Calculated properties

At the r²SCAN on r²SCAN+rVV10 geometries level, a surface O atom (bonded to 2 Zn, and to W of the adsorbate; level with the adsorbate-free surface's top heavy atom) beside the adsorbed product of the step WF5* → WF4* + F* (earlier: WF6 dissociates at its bond to F) on clean wurtzite ZnO(101̄0) (coverage 0.75 per nm²) (remark: the product may have lower forms) shows an atoms-in-molecules (AIM) charge on O in the ground state of -1.22 e.